Crystal, Case, Functional, Remark, Result
the reaction NH3* → NH2* + H* on Rh(111) precovered with 2.5 Me-amd per nm², "1.57 nm² cell, Me-amd: N,N'-dimethylacetamidinate", r2SCAN+rVV10//rev-vdW-DF2, the same calculation in rev-vdW-DF2 missed its lab check on clean surfaces' barriers; the slab's lower magnetic state isn't used, "barrier height from the adsorbed reactant to the transition state 1.31 eV; E_a,rev (from separately adsorbed products) 1.39 eV; transition-state energy referenced to the vapor-phase reactant 0.33 eV"
elementary step Ni(CO)4* → Ni(CO)3* + CO* on NiSi(111) (Ni/Si termination) precovered with 6.9 CO per nm², in-plane cell area 1.16 nm², RPBE//rev-vdW-DF2, "the surface itself rearranges; the layer rearranges into a higher form than its reference, and a lower one may exist; the reactant is unbound in this method, so this means little", barrier height from the adsorbed reactant to the transition state 1.59 eV
the reaction CO* → C* + O* on Ru(0001) precovered with 11.8 F per nm², 1.02 nm² cell, RPBE//rev-vdW-DF2, "the barrier may be far too high, as the path may not begin at the reactant's lowest pose", "barrier height from the adsorbed reactant to the transition state 4.07 eV; E_a,rev (from separately adsorbed products) 1.67 eV; transition-state energy referenced to the vapor-phase reactant 3.19 eV; ΔE_TS relative to the clean surface (gas-phase reference for both) 2.42 eV"
the reaction Pt(CH3)2(CO)2* → Pt(CH3)2(CO)* + CO* on Si-terminated PtSi(011) (axes b < a < c) precovered with 15.8 Si per nm², 1.58 nm² cell, rev-vdW-DF2, this method missed its lab check on clean surfaces' barriers; the surface itself rearranges; the search may have missed a lower arrangement of the layer, barrier height from the adsorbed reactant to the transition state 0.50 eV; transition-state energy referenced to the vapor-phase reactant -0.59 eV; ΔE_TS relative to the clean surface (gas-phase reference for both) 0.24 eV
"H atom transfer from adsorbed AlH(CH3) to the Al-terminated NiAl(100) surface, leaving Al(CH3)*", -, optB88-vdW//rev-vdW-DF2, the same calculation in rev-vdW-DF2 missed its lab check, barrier height from the adsorbed reactant to the transition state 0.37 eV
reaction Mo(CH2CHCH2)Cp(CO)2* → Mo(cyclo[CCHCHCHCH])(CH2CHCH2)(CO)2* + H* on Mo(321) precovered with 6.6 CO per nm², in-plane cell area 1.67 nm², optB88-vdW//rev-vdW-DF2, "the same calculation in rev-vdW-DF2 missed its lab check on clean surfaces' barriers; an adsorbate's ring lies on the surface, and has nearly left its metal; the barrier may be far too high, as the path may not begin at the reactant's lowest pose; the barrier may be too low, as DFT didn't follow the whole path", barrier height from the adsorbed reactant to the transition state 1.51 eV
*CHCHCCHO → *CHCHCCH + *O over Ir(100), -, optB88-vdW//rev-vdW-DF2, "the same calculation in rev-vdW-DF2 missed its lab check; the barrier may be too low, as DFT didn't follow the whole path", barrier height from the adsorbed reactant to the transition state 1.09 eV
reaction HfH(NH2)CpCl2* → HfHCpCl2* + NH2* on Hf/N-terminated HfN(100), -, optB88-vdW//rev-vdW-DF2, the same calculation in rev-vdW-DF2 missed its lab check, barrier height from the adsorbed reactant to the transition state 0.76 eV
the reaction Ru(acac)2(CO)2* → Ru(CH3C(O)CC(CH3)O)(acac)(CO)2* + H* on Al-terminated RuAl(100), acac: acetylacetonate, rev-vdW-DF2, "this method missed its lab check; the barrier may be far too high, as the path may not begin at the reactant's lowest pose", barrier height from the adsorbed reactant to the transition state 1.28 eV
elementary step AlH(CH3)2* → AlH(CH3)* + CH3* on CoAl(110) (Al/Co termination) precovered with 6.6 CO per nm², in-plane cell area 0.91 nm², rev-vdW-DF2, "this method missed its lab check on clean surfaces' barriers; the layer rearranges into a higher form than its reference, and a lower one may exist", "barrier height from the adsorbed reactant to the transition state 0.76 eV; E_a,rev (from separately adsorbed products) 1.10 eV; transition-state energy referenced to the vapor-phase reactant -1.22 eV"
surface reaction CHNC_ads → CH_ads + CN_ads over Pt(111), -, r2SCAN+rVV10//rev-vdW-DF2, the same calculation in rev-vdW-DF2 missed its lab check, barrier height from the adsorbed reactant to the transition state 0.81 eV
"AlH(CH3)2Cl* → Al(CH3)2Cl* + H* step on the (001) face of Al/Cu-terminated η2-CuAl, indexed with b < c < a", -, rev-vdW-DF2, this method missed its lab check, barrier height from the adsorbed reactant to the transition state 0.56 eV
"Co(CH2CHCH2)(CO)3* → Co(CH2CHCH2)(CO)2* + CO* on the (100) face of CoSi, Co/Si-terminated, with 6.4 Cl nm⁻² preadsorbed", in-plane cell area 1.56 nm², optB88-vdW//rev-vdW-DF2, "the same calculation in rev-vdW-DF2 missed its lab check on clean surfaces' barriers; the surface itself rearranges; the layer rearranges into a higher form than its reference, and a lower one may exist; the barrier may be too high, as the path starts above the reactants' lowest state; the saddle has no imaginary mode on a rigid slab", barrier height from the adsorbed reactant to the transition state 0.99 eV
*SiHN(C(CH3)(NCH3))(CH3) → *Me-amd + *SiH on CoSi2(110) (Co/Si-term.), "Me-amd: N,N'-dimethylacetamidinate", RPBE//rev-vdW-DF2, "the barrier may be too low, as DFT didn't follow the whole path; an earlier saddle may be higher", barrier height from the adsorbed reactant to the transition state 0.22 eV
"SiHCl3(ads) → SiHCl2(ads) + Cl(ads) on Si-terminated IrSi(011), axes b < a < c, at an Ir precoverage of 19.1 nm⁻²", in-plane cell area 1.57 nm², RPBE//rev-vdW-DF2, "the surface itself rearranges; it may split as it lands; the saddle is mainly another motion than the bond's breaking; the reactant is unbound in this method, so this means little", barrier height from the adsorbed reactant to the transition state 0.54 eV
reaction Cu(hfac)(cod)* → Cu(CF3C(O)CC(CF3)O)(cod)* + H* on Al-terminated θ-CuAl2(001) precovered with 3.8 C2H5 per nm², "1.83 nm² cell, cod: 1,5-cyclooctadiene, hfac: hexafluoroacetylacetonate", optB88-vdW//rev-vdW-DF2, "the same calculation in rev-vdW-DF2 missed its lab check on clean surfaces' barriers; the layer rearranges into a higher form than its reference, and a lower one may exist; an adsorbed state may be short-lived; it may split as it lands; the surface itself rearranges", barrier height from the adsorbed reactant to the transition state 2.46 eV